DFT results

Task: estimate the r2SCAN+D3(BJ) result for 3C-silicon carbide.
Answer: energy difference ΔE with respect to the R3m phase -0.06 meV/atom